Al$_{3}$AuHf$_{3}$NiPd (P3), neutral H in an interstitial position, 27-atom supercell, referenced to the pure elements / r2SCAN+SOC (remark: doubtful: it includes the strain energy of another functional's geometry) / formation energy 0.13 eV